Computed values

DFT (PBE) predicts that Cs3Rb3O2Br2 [Fmmm] (-1.5% biaxial strain parallel to (001)) has a longest Br–neighbour distance in the first coordination sphere of 4.100 Å and a strain perpendicular to the (001) plane of 0.686 %.
DFT (PBEsol) predicts that CsCaI2Br [Pmmm] (-1% biaxial strain parallel to (001)) has a longest Br–neighbour distance in the first coordination sphere of 2.746 Å and a strain perpendicular to the (001) plane of 0.636 %.
r²SCAN+D3(BJ) predicts that CuBr2 [C2/m] (-0.8% biaxial strain in the (001) plane) has a longest Br–neighbour distance in the first coordination sphere of 2.405 Å and a strain perpendicular to the (001) plane of 0.598 %.
DFT (PBEsol) predicts that Cs2Pb2ClBr5 [Fmm2] (-1.6% biaxial strain parallel to (010)) has a longest Br–neighbour distance in the first coordination sphere of 2.999 Å and a strain perpendicular to the (010) plane of 0.779 %.
r²SCAN+D3(BJ) gives niobium(IV) bromide (NbBr4) [C2/m] (+1.5% biaxial strain parallel to (100)) a longest Br–neighbour distance in the first coordination sphere of 2.713 Å and a strain perpendicular to the (100) plane of -1.622 %.
DFT (PBE) gives Cs2ClBr [C2/m] (+1.6% biaxial strain parallel to (001)) a longest Br–neighbour distance in the first coordination sphere of 3.712 Å and a strain perpendicular to the (001) plane of -1.263 %.
PBE+D3(BJ) predicts that Ru2Cl5Br [Amm2] (-3% biaxial strain parallel to (001)) has a longest Br–neighbour distance in the first coordination sphere of 2.481 Å and a strain perpendicular to the (001) plane of 2.063 %.
DFT (r2SCAN) predicts that Pb3WO5BrCl [Cmcm] (-2% biaxial strain parallel to (010)) has a longest Br–neighbour distance in the first coordination sphere of 3.135 Å and a strain perpendicular to the (010) plane of 2.980 %.
r²SCAN+D3(BJ) predicts that Be4I5Br3 [P1] (-0.5% biaxial strain in the (001) plane) has a longest Br–neighbour distance in the first coordination sphere of 2.195 Å and a strain perpendicular to the (001) plane of 0.346 %.
rev-vdW-DF2 gives MnBr2 [C2/m] (at 1.5 GPa) a longest Br–neighbour distance in the first coordination sphere of 2.662 Å and a volumetric strain of -5.711 %.
DFT (PBEsol) predicts that orthorhombic caesium lead bromide [Pnma] (-1.2% biaxial strain parallel to (001)) has a longest Br–neighbour distance in the first coordination sphere of 3.180 Å and a strain perpendicular to the (001) plane of 1.080 %.
r²SCAN+D3(BJ) gives Cd3Br4Cl2 [P-1] (-3.6% biaxial strain parallel to (100)) a longest Br–neighbour distance in the first coordination sphere of 2.758 Å and a strain perpendicular to the (100) plane of 3.179 %.
DFT (PBE) gives CsGeI2Br [Pmmm] ([100] axis strained uniaxially by -1%) a longest Br–neighbour distance in the first coordination sphere of 2.765 Å and an average strain perpendicular to the loading direction of 0.178 %.
DFT (PBEsol) gives Li5Cl4Br [Immm] (+2.4% biaxial strain in the (010) plane) a longest Br–neighbour distance in the first coordination sphere of 2.731 Å and a strain perpendicular to the (010) plane of -1.508 %.
DFT (PBEsol) predicts that CdHgPBr [Pmm2] has a longest Br–neighbour distance in the first coordination sphere of 3.071 Å.
DFT (r2SCAN) predicts that ZnN4H8Br2 [C2/m] (+1% biaxial strain in the (001) plane) has a longest Br–neighbour distance in the first coordination sphere of 2.524 Å and a strain perpendicular to the (001) plane of -0.496 %.
DFT (PBEsol) gives VAsBr [Cmmm] (at 3 GPa) a longest Br–neighbour distance in the first coordination sphere of 2.550 Å and a volumetric strain of -3.987 %.
DFT (PBEsol) predicts that Li4Cl3Br [C2/m] (-1.5% biaxial strain parallel to (001)) has a longest Br–neighbour distance in the first coordination sphere of 2.651 Å and a strain perpendicular to the (001) plane of 0.996 %.
r²SCAN+D3(BJ) gives bromine(III) fluoride (BrF3) [Cmc21] (under uniaxial strain of +3% in the [001] direction, other dimensions fixed) a longest Br–neighbour distance in the first coordination sphere of 1.807 Å.
PBE+D3(BJ) predicts that demicheleite-(Br) (bismuth thiobromide) ([001] axis strained uniaxially by -2.4%) has a longest Br–neighbour distance in the first coordination sphere of 3.036 Å and an average strain perpendicular to the loading direction of 0.770 %.
DFT (PBE) predicts that Bi4AsO4Br [C2/m] ([100] axis strained uniaxially by -2%) has a longest Br–neighbour distance in the first coordination sphere of 4.188 Å and an average strain perpendicular to the loading direction of 0.421 %.
DFT (PBEsol) predicts that YTlBr4 [Cmmm] ([001] axis strained uniaxially by +1.5%) has a longest Br–neighbour distance in the first coordination sphere of 2.835 Å and an average strain perpendicular to the loading direction of -0.486 %.
PBE+D3(BJ) predicts that NbSe2Br2 [C2/m] (+1.2% biaxial strain parallel to (001)) has a longest Br–neighbour distance in the first coordination sphere of 2.773 Å and a strain perpendicular to the (001) plane of -0.650 %.
rev-vdW-DF2 predicts that tin dibromide (SnBr2) [Pnma] (-2.4% biaxial strain parallel to (001)) has a longest Br–neighbour distance in the first coordination sphere of 2.926 Å and a strain perpendicular to the (001) plane of 3.206 %.